DFT results

1. β-trisilicon tetranitride, complex of C replacing Si and Hf replacing Si, charge -3, C1 symmetry, atom: the defect's C, with 2 N and 1 Si as neighbours: DFT (r2SCAN) (remark: the defect has a further local mode, which wasn't calculated) Einstein frequency along the stiffest axis (all other atoms fixed) 1044 1/cm, single-atom vibrational frequency along the axis of intermediate stiffness with all other atoms frozen 944 1/cm, Einstein wavenumber along the softest principal axis (all other atoms fixed) 449 1/cm
2. Si₃Ge (P-4m2) with a substitutional Al concentration of 2.5×10²⁰/cm³ (0.694% of Si lattice sites), ordered alloy, periodic array of neutral dopants, site beside 2 Si and 2 Ge, at the undoped r2SCAN lattice, site symmetry mm2, no spin-orbit coupling: LAK on r2SCAN geometries (remark: not checked against measurements; another form is close in energy, and other methods may prefer it) band velocity at E_F normalised to the undoped value after correction for band folding by the dopant array 0.97, spectral weight of the unfolded band at the Fermi surface 92 %, Al-projected weight of the band at E_F 1.6 %, projected weight of the undoped band on the atom to be replaced, at the Fermi surface 0.5 %
3. one calcium atom on an unsupported, defect-free monolayer of InSe: HSE06+rVV10 on r2SCAN+rVV10 geometries (remark: the same calculation in r2SCAN+rVV10 missed its lab check) adsorption energy at the most stable site, relative to the isolated atom (positive = bound) 2.64 eV
4. elemental silicon (Fd3̄m), ordered alloy formed by replacing 1 out of every 16 Si atoms with Ge, neutral Si₁₅Ge supercell, space group F4̄3m, uniaxial tension along [111], all other stress components relaxed: DFT (r2SCAN) tensile stress (true) at 1% extension 1.89 GPa, tensile stress (true) at 2.5% extension 4.64 GPa, tensile stress (true) at 5% extension 8.92 GPa, tensile stress (true) at 7.5% extension 12.7 GPa, tensile stress (true) at 10% extension 16.0 GPa, tensile stress (true) at 12.5% extension 18.5 GPa
5. reaction Co(CH3CH(CH2)CH3)(tmeda)Cl* + H* → Co(tmeda)Cl* + CH3CH(CH3)CH3* on Al/Co-terminated CoAl(110), tmeda: tetramethylethylenediamine: rev-vdW-DF2 (remark: this method missed its lab check; a bond is so stretched that an adsorbate may be little more than its pieces; the barrier may be far too high, as the path may not begin at the reactant's lowest pose; the path may not begin at the reactant's pose; further bonds break past the saddle) transition-state energy relative to the separately adsorbed reactants 1.06 eV
6. aqueous-phase scission of the germanium–oxygen bond in GeF₃-OGe(OH)₃ (a molecular model for GeO₂) by HF, 3 additional explicit water molecules, 1 M etchant, associative mechanism: r2SCAN-D4/SMD//B3LYP-D4 (remark: this method missed its lab check) activation free energy at 25 °C (largest rise from the reactants or any earlier minimum) 30.5 kJ mol⁻¹, lg(k/s⁻¹) per bond from Eyring theory at 25 °C and c(etchant) = 1 mol/L 7.5
7. the reaction SiI2N(CH3)2* → SiIN(CH3)2* + I* on Si-terminated C54-TiSi2(111): r2SCAN+rVV10//rev-vdW-DF2 (remark: the same calculation in rev-vdW-DF2 missed its lab check) energy barrier for the surface reaction from the adsorbed initial state 0.37 eV
8. monoclinic indium gallium zinc oxide (P2/m), complex of Mg replacing Zn and a missing O atom, no cation disorder, O site with first shell of 3 In + 1 Zn at mean distance 2.12 Å, net spin moment 0 μB in charge state +2 and 1 μB in charge state +1: DFT (r2SCAN) (remark: one charge is never the lowest (negative U); the pair isn't bound at some charges; from an extrapolated curve; such values missed their lab check) ΔE_rel at q = +1, initial geometry q = +2 0.77 eV, dimensionless Huang–Rhys coupling constant S for the defect relaxing in charge state +1 from its charge +2 geometry 45